crystal, symmetry, case, theory, remark, isotropic hyperfine parameter a for ²⁷Al [MHz], ²⁷Al anisotropic hyperfine constant b (A∥ = a + 2b) [MHz]
corundum (Al2O3), -, "pair made of a calcium substitutional on aluminum and a silicon substitutional on aluminum, charge -1, spin 1/2, about C1 symmetry, nucleus: Al with 6 O at 1.83 to 2.02 Å, 3.43 Å from the atom with the most spin", DD-PBE0 on HSE06 geometries, this charge is never the stable one; the isotropic part lacks core polarization, 26.0, 1.50
wurtzite AlN, P63mc, "pair made of a germanium substitutional on aluminum and a missing nitrogen atom, charge -1, spin 1/2, about Cs symmetry, nucleus: Al with 4 N at 1.86 to 1.90 Å, 5.27 Å from the atom with the most spin, mean of 2 alike", r2SCAN on HSE06 geometries, "this charge is never the stable one; rough, as it's sensitive to the k-mesh; the isotropic part lacks core polarization", 17.2, 1.62